Compound & Symmetry & Method & Result \\
\hline
BiIrSe & P2$_1$/c & r2SCAN & electronic density of states near the Fermi level (within about 0.4 eV) 0.126 states/eV per atom \\
Ga$_6$HgAg$_3$Ba$_2$ & P-6m2 & PET-MAD-S 1.6 (machine-learned potential) & B$_0$ 55 GPa \\